First-principles data

At the r2SCAN+rVV10//rev-vdW-DF2 level, the decomposition of surface-bound HCOOH to surface-bound HCOO and H on Ru(0001) with 2.0 coadsorbed CH2CHCHCH2 per nm² (cell cross-section 1.02 nm^2) (remark: the same calculation in rev-vdW-DF2 missed its lab check on clean surfaces' barriers) shows an activation energy (Ea) relative to the adsorbed reactant state of 0.11 eV, a reverse reaction barrier with respect to separately adsorbed products of 1.29 eV and a coverage-induced shift of the transition-state energy from its clean-surface value, both relative to the gas phase of -0.17 eV.
At the r2SCAN+rVV10//rev-vdW-DF2 level, the surface reaction HCO_ads → CH_ads + O_ads on single-crystal Rh(100) (remark: the same calculation in rev-vdW-DF2 missed its lab check) shows an activation energy (Ea) relative to the adsorbed reactant state of 1.10 eV.
According to RPBE//rev-vdW-DF2, HCOOH* → HCO* + OH* on CH2CHCH2-precovered Mo(321) (2.7 CH2CHCH2/nm²) (cell cross-section 1.11 nm^2) has an activation energy (Ea) relative to the adsorbed reactant state of 0.32 eV, a reverse reaction barrier with respect to separately adsorbed products of 1.60 eV and a coverage-induced shift of the transition-state energy from its clean-surface value, both relative to the gas phase of 0.47 eV.